Simulation summary

Compound, Symmetry, System, Functional, Remark, Result, lab value
ilmenite-type MgO3Ti, -, -3% uniaxial strain parallel to [0001], WC, -, calculated Eg^dir 3.588 eV, "unstrained MgO3Ti (geikielite, R-3): band gap = 3.7 eV"
Y3PtAl3Sn2, P-62m, on the lattice of Y3CoAl3Sn2, MS-B86bl, -, N(E) within ~0.2 eV of EF 0.480 states/eV per atom, -
F6HgMgNa2, "R3, rhombohedral", +0.5% uniaxial strain parallel to [1-100], GGA-PBEsol, without LO-TO splitting, maximum zone-center phonon frequency (no LO-TO splitting) 446 cm-1, -
Be2Mg2STe3, "P-4m2, tetragonal", -, r²SCAN, -, average volume per atom 25.3 Å³/atom, -